Calculated properties

| formula | symmetry | case | theory | remark | result |
|---|---|---|---|---|---|
| Al4As3Sb | R3m | +2% uniaxial strain along [0001] | LAK | - | reciprocal of the direction-averaged inverse hole effective mass 0.277 m0; strain energy E_s 4.062 meV per atom; uniaxial stress (tension positive) 2.571 GPa |
| AlAgMgSe₃ | Cm | -3% [010] uniaxial strain | GGA-PBEsol | - | reciprocal of the direction-averaged inverse hole effective mass 0.814 m0; strain energy E_s 3.640 meV per atom; uniaxial stress (tension positive) -1.546 GPa |
| NaHSe | P4mm | - | optB88-vdW | doubtful | reciprocal of the direction-averaged inverse hole effective mass 1.232 m0 |
| AgRaSF | P4/nmm | uniaxially strained by +3% along [001], zero transverse strain | GGA-PBEsol | - | reciprocal of the direction-averaged inverse hole effective mass 0.659 m0; strain energy E_s 3.891 meV per atom; uniaxial stress (tension positive) 2.149 GPa |
| chalcopyrite AlLiTe₂ | - | in the unit cell of LiGaTe₂ | GGA-PBEsol | - | reciprocal of the direction-averaged inverse hole effective mass 0.412 m0 |
| BaSiTe₃ | C2/m | - | GGA-PBEsol | - | reciprocal of the direction-averaged inverse hole effective mass 0.325 m0 |
| AgMg₂F₅ | Cmcm | - | GGA-PBEsol | doubtful | reciprocal of the direction-averaged inverse hole effective mass 4.127 m0 |
| Pb₃O₄ | Pbam | (001) in-plane biaxial strain of +1% | optB88-vdW | - | reciprocal of the direction-averaged inverse hole effective mass 0.824 m0 |
| LiSr₂O₂I | R3̄m | - | r²SCAN | - | reciprocal of the direction-averaged inverse hole effective mass 0.667 m0 |
| C6N6O3 | P21 | - | DFT-LDA | doubtful | reciprocal of the direction-averaged inverse hole effective mass 5.309 m0 |
| Sn₃HfS₇Se | R3m | - | rSCAN | doubtful | reciprocal of the direction-averaged inverse hole effective mass 1.171 m0 |
| CsHI₂ | I4/mcm | uniaxially strained by -1.5% along [100], zero transverse strain | r²SCAN+SOC | - | reciprocal of the direction-averaged inverse hole effective mass 0.788 m0; strain energy E_s 0.484 meV per atom; uniaxial stress (tension positive) -0.245 GPa |